Simulation summary

Crystal; Method; C-H distance in the transition state (breaking bond) [Å]; Magnitude of the transition state's imaginary frequency (rigid slab) [cm-1]; Net Bader charge on the adsorbate in the transition state [e]; Zero-point correction to the forward barrier [eV]
dissociation of adsorbed HCHO into adsorbed HCO and H on Ru(10-11); rev-vdW-DF2; 1.53; 759; -0.72; -0.09
dissociation of adsorbed CH3CH(CH)NC(CH3)NCH(CH2)CH3 into adsorbed CH3CH(CH)NC(CH3)NCH(CH)CH3 and H on Co(0001); rev-vdW-DF2; 1.68; 836; -1.23; -0.14
dissociation of adsorbed CH3CCH into adsorbed CH2CCH and H on Mo(111); rev-vdW-DF2; 1.52; 1086; -1.59; -0.14
the reaction CHCHCHCHCHCH* → CHCHCHCHCHC* + H* on Rh(111); rev-vdW-DF2; 1.58; 787; -0.53; -0.16